Calculated properties

## RhH(CO)4* → RhH(CO)3* + CO* on Rh(111)
rev-vdW-DF2 results
remark: the barrier may be far too high, as the path may not begin at the reactant's lowest pose; it probably has a faster way to split
d(Rh–C) at the transition state for the bond being cleaved: 2.48 Å
magnitude of the imaginary frequency at the transition state in the rigid-slab approximation: 77 1/cm
net adsorbate charge at the transition state from Bader analysis: -0.56 e
zero-point energy contribution to the forward activation barrier: 0.06 eV